Computed values

HSE06 on r2SCAN geometries predicts that an O atom (bonded to 2 In and 2 Zn at 1.91 to 2.18 Å) in InGaZnO4 in a low-density amorphous state at 4.75 g/cm³ (pristine structure from quench run 7) (remark: such values missed their lab check; a learned potential made the glass) has a NQCC C_Q for ¹⁷O of -3.70 MHz.